orthorhombic Ti<sub>2</sub>NbCo<sub>9</sub> (Cmmm), +2.4% uniaxial strain along [100]
functional: r2SCAN
maximum first-shell Nb–neighbour separation r<sub>max</sub>: 2.579 Å
mean lateral strain ε<sub>lat</sub>: -0.613 %

Nb2O5 (Pbam)
functional: r2SCAN
maximum first-shell Nb–neighbour separation r<sub>max</sub>: 2.095 Å